formula; space group; system; theory; result
trigonal CaHfWO₆; No. 163; -; HSE06 hybrid DFT; calculated electronic band gap 4.99 eV
Li4ThSe4; C2/m; -; r2SCAN meta-GGA; "E above hull 30 meV atom⁻¹; cohesive energy per atom 4.08 eV/atom; calculated density 4.29 g/cm³; energy of formation including the spin-orbit interaction -1.600 eV/atom"
triclinic C₆H₇N₅O₄S; No. 2; -; r2SCAN+rVV10; "E above hull 238 meV atom⁻¹; cohesive energy per atom 4.73 eV/atom; calculated density 1.81 g/cm³"
orthorhombic CsAc₂AgS₄; No. 63; -; r2SCAN+rVV10; "mean Bader charge on cesium atoms 0.80 e; mean Bader charge on silver atoms 0.28 e; mean Bader charge on actinium atoms 2.06 e; mean Bader charge on sulfur atoms -1.30 e"
monoclinic C₂₄H₁₄O; No. 4; -; r2SCAN+rVV10; "average atomic basin volume of carbon from Bader analysis 10.5 Å³; average atomic basin volume of hydrogen from Bader analysis 6.2 Å³; average atomic basin volume of oxygen from Bader analysis 16.4 Å³"
monoclinic Rb₃BP₂; No. 15; -; r2SCAN+rVV10; "B–P nearest-neighbor distance 1.77 Å; Rb–B nearest-neighbor distance 3.18 Å"
orthorhombic LiLaZr₂N₄; No. 63; -; HSE06 hybrid DFT; "calculated minimum vertical gap between the valence and conduction bands 1.18 eV; calculated band gap with SOC 0.89 eV"
hexagonal MgAu₂Ga; No. 194; -; r2SCAN meta-GGA; "400–700 nm absorption cross section per volume of a sphere in water in the small-particle limit 18 μm²/μm³; 700–1350 nm absorption cross section per volume of a sphere in water in the small-particle limit 4.7 μm²/μm³"
tetragonal CoPt₆In; No. 123; -; r2SCAN meta-GGA; "Co–Pt nearest-neighbor distance 2.73 Å; smallest platinum–platinum separation d_min 2.73 Å; Pt–In nearest-neighbor distance 2.78 Å"
monoclinic Ag₂CdSnS₄; No. 6; -; r2SCAN+rVV10; "electron occupation of the 5p subshell per tin atom 1.9; electron occupation of the 3p subshell per sulfur atom 4.9; band center ε_3p − EF of occupied S states -3.23 eV"
cubic Ra₂PtScO₆; No. 225; -; r2SCAN meta-GGA; DOS at the Fermi level (SOC included) 0.56 per eV per atom
rhombohedral La₈SbP₃Te₄; No. 166; 121Sb Mössbauer spectrum; r2SCAN+rVV10; "δ(Sb) relative to InSb 1.13 mm/s; eQV_zz(Sb) -0.80 mm/s; electric field gradient Vzz at Sb 1.83 ×10²¹ V/m²; EFG asymmetry (Sb) 0.00"